Calculated properties

crystal & symmetry & system & theory & remark & result \\
\hline
N dangling bond with three Ga back bonds close to the interface of Si$_{3}$N$_{4}$ on (1-100) GaN & - & 0.8 angstroms inside the GaN from interface 1 & HSE06 & one site in one model & net spin polarization N↑ − N↓ in charge state +1 2 μB; shortest bond length of the N atom, to Ga, charge state +1 1.890 Å; IAO atomic charge of N for the defect in charge state +1 -0.58 e; peak single-atom spin from Hirshfeld population analysis, on N, in the +1 charge state 0.75 μB \\
gaseous MnCp(C2H4)(CO)2 & - & name: dicarbonyl(cyclopentadienyl)(ethylene)manganese & ωB97M-V without VV10//ωB97X-D3(BJ) & - & μ 2.37 D \\
GaP (F-43m) with a substitutional cadmium concentration of 1.5×10²¹ cm⁻³ (6.25% of the gallium sublattice) & - & non-SOC calculation, ordered array of neutral impurities, host at its undoped r2SCAN lattice constants & LAK on r2SCAN geometries & the same calculation in HSE06 missed its lab check & computed change in the gap between the host-like VBM and CBM on doping -0.075 eV \\
wurtzite BeO & P63mc, no. 186 & Li at the Be position neighboring an O-site vacancy, energetically preferred configuration in each charge state & DD-r2SCAN & not checked against measurements & lowest of the three principal elastic dipole components, charge -1, Fermi level pinned to the VBM (positive = lattice dilation) -1.8 eV; median eigenvalue of P_ij for q = -1 and E_F = E_v (positive = lattice expansion) 5.6 eV; largest elastic dipole eigenvalue at charge -1, Fermi energy at the valence-band maximum (positive if the lattice expands) 7.0 eV \\
Si-O bond breaking by acid hydrolysis (H3O⁺, aqueous) in the Si(OH)F2-OSiH3 cluster model of SiO2 & - & plus 2 explicit H2O, etchant conc. 1 M, proceeding associatively & LC-ωPBE-D3(BJ)/SMD//B3LYP-D4 & this method missed its lab check; probably too high, as the hydronium must stay beside the bond & relative Gibbs energy of the pre-reactive complex (25 °C, separated reactants as zero) 29.2 kJ/mol; Gibbs energy of activation Δ‡G for TS1 measured from the isolated reactants (formation of the Si-O bond, 25 °C) 60.9 kJ/mol; G_rel of the 1st intermediate (adduct, T = 25 °C, referenced to separated reactants) 52.8 kJ/mol; relative Gibbs energy of TS2 (hydrogen transfer, 25 °C, separated reactants as zero) 75.2 kJ/mol; free energy of intermediate 2 (an adduct) with respect to the isolated reactants at 25 °C 69.4 kJ/mol; Gibbs energy ΔG of transition state 3 (hydrogen transfer step) with respect to infinitely separated reactants at 25 °C 72.9 kJ/mol \\
hafnon (HfSiO4) & - & N at the O position neighboring Y at the Hf position, energetically preferred configuration in each charge state & HSE06 & the pair may not be bound; the supercell may bias an open shell's anisotropy; not checked against measurements & CTL (-1/-2) referenced to the valence band edge, cell volume changed hydrostatically by -1.5% 3.161 eV; CTL (-1/-2) referenced to the valence band edge, cell volume changed hydrostatically by +1.5% 3.097 eV; ε(-1/-2) − E_VBM at -2% biaxial (001) strain 3.117 eV; ε(-1/-2) − E_VBM at +2% biaxial (001) strain 3.112 eV; (-1/-2) charge transition level above the VBM at -1% strain under uniaxial stress along [100], most favorable defect orientation 3.146 eV; (-1/-2) charge transition level above the VBM at +1% strain under uniaxial stress along [100], most favorable defect orientation 3.145 eV \\
indium gallium oxide (amorphous, 1 In per 5 Ga) & - & Ga atom (bonded to 4 O; 3.73 Å from the defect) at an O vacancy with one H 4.1 Å away (charge +1; as H on metal; the missing O was bonded to 3 Ga; the metals nearest to the vacant site are Ga at 2.2 Å, Ga at 2.6 Å, Ga at 2.9 Å, Ga at 3.1 Å and Ga at 3.1 Å) & r2SCAN & such values missed their lab check; a learned potential made the glass & ⁷¹Ga C_Q -18.2 MHz; asymmetry η_Q of the quadrupole coupling tensor 0.83 \\
(101)-oriented alpha-cristobalite SiO2 with 4.9 Q3 Si-OH surface sites per nm² & - & band of the bend of OH bonded to Si (mixed with the Si-O stretch of OH bonded to Si; motion of the slab's own bonds; 2 modes per cell) at the reacting site after the step O-MoOCl3* + H → O-MoOCl2* + HCl (earlier: MoOCl4 binds at O-H and loses Cl as HCl), cell area 1.6 nm² & PBEsol & not checked against measurements; the product may have lower forms & integrated IR absorption intensity per cell, polarised along the surface normal 230 km/mol \\
gallium zinc oxide (amorphous, 1 Ga per 5 Zn) & - & O atom (neighbours Ga at 1.83 Å (which has 4 O), Ga at 1.84 Å (4 O), Zn at 1.96 Å (4 O)), sample 4, generated by quenching, no defect introduced, smeared by 1 eV, energy axis anchored to the peak position measured for ZnO & r2SCAN with half a core hole & such values missed their lab check; a learned potential made the glass & O K-edge onset energy (σ = 0.25 Mb) 532.42 eV; O K-edge absorption centroid position in the 528–548 eV window 539.39 eV; X-ray absorption peak energy E_p (O K edge, 1st of 2 peaks) 534.5 eV; O K-edge NEXAFS peak energy (2nd peak out of 2) 538.5 eV \\
O vacancy near the interface of amorphous Al2O3 on bixbyite In2O3(001) & - & 3.1 Å from interface 2 in a-Al2O3, coordinated by 3 Al & HSE06 & one site in one model; one charge is only metastable; this method missed its lab check; includes rebonding & vertical level above valence band of bixbyite In2O3 (charge 0 to +1) 1.30 eV; relaxation energy after the vertical transition from charge 0 to +1 2.03 eV; mass-weighted distortion ΔQ (+1/0) 6.8 amu^½ Å \\
GaAlSb2 & P-4m2 & N on Sb's site, an ordered alloy & r2SCAN+rVV10 with HSE06 band edges & spin-orbit coupling matters here, and is left out; a charge may not be stable & acceptor level (0/-) above E_v 1.04 eV; acceptor level (0/-) below E_c 0.05 eV; double acceptor level (-/2-) above E_v 1.08 eV; double acceptor level (-/2-) below E_c 0.01 eV \\
In-Ga-Zn oxide (amorphous, 1:2:1 metal atomic ratio) & - & O atom (neighbours Ga at 1.82 Å (which has 4 O), Ga at 1.86 Å (4 O), In at 2.42 Å (5 O); 2.65 Å from the defect) at an O vacancy holding one H (charge -1; as H on metal; the missing O was bonded to 2 In, 1 Ga and 1 Zn; nearest metals Zn at 1.9 Å, In at 2.3 Å, In at 2.3 Å, Ga at 2.5 Å and In at 3.4 Å) & HSE06 on r2SCAN geometries & such values missed their lab check; a learned potential made the glass; it may ionize in a larger cell; metals trap two of the electrons, and in HSE06 such forms are almost never as stable as charge +1 & ¹⁷O quadrupole coupling constant (C_Q) 5.71 MHz; asymmetry η_Q of the quadrupole coupling tensor 0.52 \\
H2 on Al/Sc-terminated Al3Sc(111) in the presence of preadsorbed N(CH3)2 (4.3 × 10¹⁴ cm⁻²) & - & surface cell area 1.16 nm² & RPBE//rev-vdW-DF2 & the same calculation in rev-vdW-DF2 missed its lab check on clean surfaces; it binds differently on the clean surface & adsorption energy difference from the bare surface (positive if weaker) 0.00 eV \\
the aqueous cleavage of the Si-O bond of Si(OSiH3)(OH)F-OSiH3 (a cluster model of SiO2) by H3PO4 with H3O⁺ & - & 3 further explicit waters, etchant at 1 mol/L, its parts already together, associative path & LC-ωPBE-D3(BJ)/SMD//B3LYP-D4 & this method missed its lab check; the change with temperature is unreliable & decadic logarithm of the Eyring–Polanyi rate per bond in s⁻¹ at 80 °C with the pre-formed etchant complex at 1 mol dm⁻³ 0.8; decadic logarithm of the Eyring–Polanyi rate per bond in s⁻¹ at 160 °C with the pre-formed etchant complex at 1 mol dm⁻³ 0.8 \\
(-111) facet of monoclinic HfO2 hydroxylated to 2.3 terminal and 2.3 bridging OH sites per nm² & - & band of the O-H stretch of hydrogen-bonded OH bonded to two Hf (2 modes per cell) at the reacting site before the step O-H* + MoOCl4 → O-MoOCl3* + HCl, cell area 1.3 nm² & r2SCAN+rVV10 & not checked against measurements; other bonds also changed, which the equation doesn't show & integrated IR absorption intensity per cell, polarised along the surface normal 75 km/mol \\
bare Rh(111) & - & Si atom (in Cl2Si; bonded to 2 Cl, and to 3 Rh of the surface) of reacted SiHCl3 (split into Cl2Si (on Rh), H (on Rh) and Cl (on Rh)), coverage 1.01 per nm² & RPBE ΔSCF on r2SCAN+rVV10 geometries & its lab check passed, but had no case like this; other products may be lower & Si 2p3/2 BE (vs. E_F, one-point calibration to experiment) 100.35 eV \\
aluminum and tungsten co-doped ZrO2, antipolar orthorhombic phase (Pbca), at 6.25% and 3.12% of cation sites, respectively & - & fully relaxed, single Zr29Al2WO64 SQS & r2SCAN+rVV10 & - & mean Bader charge on Al atoms 2.59 e; mean Bader charge on Zr atoms 2.69 e; mean Bader charge on W atoms 3.13 e; mean Bader charge on O atoms -1.35 e \\
reaction Al(Me-amd)Cl2* → AlCl2* + Me-amd* on Al/Cu-terminated η2-CuAl(001) (axes b < c < a) & - & Me-amd: N,N'-dimethylacetamidinate & optB88-vdW//rev-vdW-DF2 & this method puts whole depositions too far uphill & reaction energy with each species adsorbed separately -0.06 eV \\
I-exchanged Si(110):H (one H per top Si atom) with 9.6 H per nm² converted to I & - & 1.25 nm² surface cell & r2SCAN+rVV10 & a rebuilt layer, which a real surface needn't reach; from a provisional projection & average I–Si ICOHP of added I bonded to 1 Si -5.35 eV; ⟨ICOBI⟩(I–Si), added I, CN_Si = 1 0.93 \\
indium gallium oxide (amorphous, 1 In per 2 Ga) & - & O atom (bonded to 3 In; 3.76 Å from the defect) at an O vacancy holding one H (charge -1; as H on metal; the missing O was bonded to 1 In and 3 Ga; nearest metals Ga at 1.7 Å, Ga at 1.9 Å, Ga at 2.2 Å, In at 2.5 Å and Ga at 3.4 Å) & LAK on r2SCAN geometries & such values missed their lab check; a learned potential made the glass; it may ionize in a larger cell; metals trap two of the electrons, and in HSE06 such forms are almost never as stable as charge +1 & ¹⁷O quadrupole coupling constant (C_Q) 4.14 MHz \\
bare RuAl(110) & - & ordered monolayer of the phosphonic acid C4H11O3P (R-PO(OH)2 → RPO3* + H2, R = butyl) & r2SCAN+rVV10 on rev-vdW-DF2 geometries & not checked against measurements; r2SCAN+rVV10's magnetism here may be an artefact; a small difference, which magnifies errors; at one density or more, the molecules pull a cation off the surface, and may etch it & energy change per molecule added on taking the packing density from 3.19 to 3.99 per nm² (negative if energy is released) 0.8 eV \\
otherwise H-covered AlN(0001) & - & reaction C2H5* + H* → C2H6(g) (recombinative desorption) at two neighbouring top atoms (Al-C2H5 and Al-H), H on three top atoms in four, 1.00 nm² cell & HSE06-D3(BJ)//r2SCAN+rVV10 & r2SCAN+rVV10 missed its lab check on barriers; the saddle covers only part of the step & E_act 2.81 eV; overall barrier height, largest energy difference between any state and a later, higher one, counting desorption 2.96 eV \\
the reaction Co(acac)3* → Co(CH3C(O)CC(CH3)O)(acac)2* + H* on Co/Si-terminated CoSi2(110) & - & acac: acetylacetonate & RPBE//rev-vdW-DF2 & the reactant is unbound in this method, so this means little & activation barrier relative to the adsorbed reactant 0.96 eV \\
alpha-Al2O3 & R-3c & Mg on Al's site next to Y on Al's site, charge 0, spin 1/2, about C1 symmetry, nucleus: Al with 6 O at 1.80 to 1.99 Å, 1.97 Å from the atom with the most spin & r2SCAN on HSE06 geometries & the sign means little, as η is near 1 & ²⁷Al C_Q 3.73 MHz \\
zinc-blende SiC & - & Au at the Si position, 3C polytype, charge -2, spin 1/2, about Cs symmetry, nucleus: C with 4 Si at 1.87 to 1.90 Å, 6.38 Å from the atom with the most spin, mean of 2 alike & HSE06 & - & A_iso(¹³C) 14.4 MHz; dipolar ¹³C hyperfine coupling constant T (A∥ = a_iso + 2T) 1.85 MHz; net unpaired spin inside the atomic Voronoi polyhedron 0.018 electrons; s contribution to the site's PAW-sphere spin magnetisation 0.002 electrons; p contribution to the site's PAW-sphere spin magnetisation 0.009 electrons \\
bare (110)-oriented rutile SnO2 surface & - & etch step CF4(g) → CF3 (on 1 O) + F (on 1 Sn) (CF4 breaking its C-F bond), 1.29 nm² surface cell & r2SCAN+rVV10 & sensitive to the slab's thickness; charges from the smooth valence density & Σq_Bader (gas-derived atoms, TS) -0.01 e; net Bader charge on the atoms originating from the gas, with the products adsorbed -0.17 e \\
reaction 7 AlH3(N(CH3)3)(g) + 4 Ti(CH3)Cl3(g) → Al3Ti(s) + 3 TiCl4(g) + 4 AlH2(CH3)(g) + 7 N(CH3)3(g) + 13/2 H2(g) & - & - & r2SCAN+rVV10//rev-vdW-DF2 & this method missed its lab check, putting depositions too far uphill & reaction energy from total electronic energies 2.94 eV; Gibbs reaction energy at 200 °C, all gases at 1 bar each -3.41 eV; Gibbs reaction energy at 300 °C, all gases at 1 bar each -4.62 eV; Gibbs reaction energy at 400 °C, all gases at 1 bar each -5.83 eV \\
the aqueous reaction Br2 + SiH2(GeH3)2 → GeH3Br + SiH2Br(GeH3) & - & undissociated molecules at 1 mol/L in pure water, no explicit solvent & DLPNO-CCSD(T)/CBS//B3LYP-D4 plus ωB97M-V/SMD solvation & checked against only a few measurements & Gibbs free energy change for the reaction at 25 °C -249.6 kJ/mol \\
H2O adsorbed on Ru(0001) precovered with 2.9 tmm per nm² & - & 1.02 nm² cell, tmm: trimethylenemethane & rev-vdW-DF2 & - & d(O–H) in the adsorbate 0.97 Å \\
indium zinc oxide (amorphous, 5 In per 1 Zn) & - & In atom (bonded to 5 O; to 4 O without the defect; 2.68 Å from the defect) at interstitial H (charge -1; as a hydroxyl; nearest metals Zn at 2.3 Å, Zn at 2.6 Å, In at 2.7 Å, In at 2.7 Å and In at 3.0 Å) & LAK on r2SCAN geometries & such values missed their lab check, which had only other elements; a learned potential made the glass; it may ionize in a larger cell; metals trap two of the electrons, and in HSE06 such forms are almost never as stable as charge +1; includes a lasting rearrangement of the glass & nuclear quadrupole interaction constant C_Q(¹¹⁵In) 347 MHz \\
hexagonal NbB2 & P6/mmm, no. 191 & vacancy-mediated La diffusion, substituting for Nb, as a complex with a vacant Nb site & optB86b-vdW on r2SCAN geometries & the same calculation in r2SCAN missed its lab check & E_a for diffusion at constant c_v 5.65 eV \\
unsupported (001) nanosheet comprising 6 cationic layers of m-ZrO2 (P21/c) & - & 2 × 1 lateral supercell, no passivation, Be_Zr ×1 and V_O ×1 per 54 Å² cell, dopants in the outermost cation plane & PBEsol on r2SCAN+rVV10 geometries & not checked against measurements & incorporation energy per Be dopant from wurtzite BeO, with monoclinic ZrO2 as by-product 0.664 eV per Be; vacuum-level step change ΔΔE_vac (doped minus undoped, dopant side minus opposite side) -0.27 eV \\